Calculations on La6Bi2Te3S (C2/m) with r2SCAN+rVV10 yield a resistivity–mean free path product along the worst axis of 74.7 ×10⁻¹⁶ Ω m².
With r2SCAN+rVV10, we obtain for Ta2PtTe6 (C2/m) a resistivity–mean free path product along the worst axis of 476 ×10⁻¹⁶ Ω m².
With r²SCAN, we obtain for TiZnInGa (Pmmm, no. 47) a resistivity–mean free path product along the worst axis of 16.9 ×10⁻¹⁶ Ω m².
Calculations on NiIrGa (Cm) with r²SCAN yield a resistivity–mean free path product along the worst axis of 18.8 ×10⁻¹⁶ Ω m² and a degree of transport spin polarisation of 63 %.
With r²SCAN, we obtain for Hf3Ni6P5 (Pmmn, no. 59) a resistivity–mean free path product along the worst axis of 30.9 ×10⁻¹⁶ Ω m².
Calculations on Ba4Au3Bi (I4/mmm, no. 139) with r²SCAN yield a resistivity–mean free path product along the worst axis of 36.6 ×10⁻¹⁶ Ω m².
With r²SCAN, we obtain for Pd8Ga2Te (C2/m, no. 12) a resistivity–mean free path product along the worst axis of 18.9 ×10⁻¹⁶ Ω m².
With r2SCAN+rVV10, we obtain for NbPdSe5 (Cmcm, no. 63) a resistivity–mean free path product along the worst axis of 612 ×10⁻¹⁶ Ω m².
Calculations on Zr3Se4 (Cmmm, no. 65) with r²SCAN yield a resistivity–mean free path product along the worst axis of 19.3 ×10⁻¹⁶ Ω m².
Calculations on NpCu2Ge2 (I4/mmm) with r²SCAN yield a resistivity–mean free path product along the worst axis of 23.0 ×10⁻¹⁶ Ω m².
With r²SCAN, we obtain for MgAuIn2 (Cmcm, no. 63) a resistivity–mean free path product along the worst axis of 18.3 ×10⁻¹⁶ Ω m².
Calculations on Zr2TiGa2 (Immm, no. 71) with r²SCAN yield a resistivity–mean free path product along the worst axis of 55.4 ×10⁻¹⁶ Ω m².